DFT results

NbZnCd2 (space group P4/mmm) | PBEsol+DMFT | largest local d moment surviving at long times in the paramagnet 0.202 Bohr magnetons | largest instantaneous d-shell moment m_inst 1.827 Bohr magnetons | m*/m_band 1.181
Hf8VMo (space group P21/m), 2 + 2 superlattice | DFT (PBEsol) | cell volume per atom 20.0 Å^3/atom
ordered TiSe0.5S0.5 (space group P-6m2), 3 + 3 superlattice | PET-OMat-S (machine-learned potential) | cell volume per atom 16.0 Å^3/atom
cubic KCdF3 (space group Pm-3m) | DFT (PBEsol) | ΔEf -2.40 eV per atom
Sc4AuCu2Cd (space group R-3m) | HSE12s | calculated Eg 0.00 eV
TaCoNiAl (space group R-3m), 2 + 2 superlattice | r2SCAN meta-GGA | bulk elastic modulus 205 GPa
SrIrRhB2 (space group P2/c), 2 + 2 superlattice | r2SCAN meta-GGA | ΔEf -0.69 eV per atom
Ca4Zn2Al (space group R-3m) | PET-OMat-S (machine-learned potential) | elastic stiffness constant C44 15.79 GPa | νH 0.272 | polycrystalline longitudinal sound velocity 4.040 km/s | aggregate shear-wave velocity VS 2.260 km/s | θD from the mean sound velocity 245.2 K
BaMg2AuCd (space group I4mm) | DFT (PBEsol) | cell volume per atom 26.3 Å^3/atom
Y2FeAu (space group P4/mmm) | DFT-LDA | electronic density of states near the Fermi level (within about 0.4 eV) 0.871 states/eV per atom
MgIrRuCoC (space group Pmm2), 2 + 2 superlattice | DFT (PBEsol) | ΔEf -0.04 eV per atom
rutile GeO2 (space group P42/mnm) | SCAN | strong optical absorption onset E_onset at 10 μm⁻¹ 4.903 eV | reflectivity R(λ = 589 nm) 11.51 % | RI at 589 nm 2.027 | imaginary refractive index (589 nm) 0.000 | RI at 193 nm 2.271 | imaginary refractive index (193 nm) 0.284; vs expt.: refractive index 2.05 (tetragonal, rutile)
Ni2SnTe2, isolated sheet | HSE06+D3(BJ) | work function 5.23 eV
CaPd2GeSi (space group I4mm) | MACE-MPA-0 (machine-learned potential) | cell volume per atom 18.3 Å^3/atom
Cs2Tl2NiPdSe4 (space group Pmn21), 2 + 2 superlattice | r²SCAN+rVV10 | conduction-band effective mass 0.59 m_e
Au3InSb2 (space group I4/mmm) | r2SCAN meta-GGA | electronic density of states near the Fermi level (within about 0.4 eV) 0.396 states/eV per atom
cubic Laves phase TiCo2 | DFT (PBEsol) | electronic density of states near the Fermi level (within about 0.4 eV) 1.388 states/eV per atom
Au2Ti (space group Cmcm) | r2SCAN meta-GGA (remark: doubtful: it includes the strain energy of another functional's geometry) | ΔEf -0.37 eV per atom
CoPtNi (space group P-6m2) | WC (remark: doubtful: it includes the strain energy of another functional's geometry) | ΔEf 0.02 eV per atom
Ba2Cu3 (space group R-3m) | TM | electronic density of states near the Fermi level (within about 0.4 eV) 0.548 states/eV per atom
ordered Nb3Te0.5S0.5 (space group F4132), 2 + 2 superlattice | r²SCAN+SOC | ΔEf -0.21 eV per atom
Ti4Cu3Ni3 (space group Cmmm), 1 + 1 superlattice | PBEsol+DMFT | largest local d moment surviving at long times in the paramagnet 0.221 Bohr magnetons | largest instantaneous d-shell moment m_inst 1.652 Bohr magnetons | m*/m_band 1.299
CuAgO3 (space group P2), 2 + 2 superlattice | DFT (PBEsol) | cell volume per atom 11.1 Å^3/atom
USbSe (space group P4/nmm) | DFT-LDA (remark: doubtful: it includes the strain energy of another functional's geometry) | ΔEf -0.68 eV per atom
Zr4RuRh3 (space group Amm2) | PET-OMat-S (machine-learned potential) | cell volume per atom 18.2 Å^3/atom
ordered GeSe0.5Te0.5, isolated sheet, two layers, parallel, Se over a deeper Ge | rev-vdW-DF2 (remark: doubtful) | work function 3.71 eV
TaSe2, sheet | rVV10 | electronic density of states near the Fermi level (within about 0.2 eV) 0.630 states/eV per atom
CrWB8 (space group P2/m), 1 + 1 superlattice | r2SCAN meta-GGA | electronic density of states near the Fermi level (within about 0.4 eV) 0.119 states/eV per atom
ordered Ta2.5Nb2.5Ru (space group P2/m), 1 + 1 superlattice | DFT (PBEsol) | electronic density of states near the Fermi level (within about 0.4 eV) 0.721 states/eV per atom
ordered Hf0.25Zr0.25Ti0.5Te2 (space group P2/m), 1 + 1 superlattice | r²SCAN+D3(BJ) | cell volume per atom 28.8 Å^3/atom
MoAs2 (space group Cmc21) | r²SCAN+D3(BJ) | electronic density of states near the Fermi level (within about 0.4 eV) 0.221 states/eV per atom
YLu (space group P-6m2), 3 + 3 superlattice | HSE06 hybrid DFT | electronic density of states near the Fermi level (within about 0.4 eV) 1.393 states/eV per atom